DFT results

Compound & Space group & Theory & Electron band mass [m_0] \\
\hline
cubic Ni1 Si1 Ti1 & No. 216 & PBEsol & 0.85 \\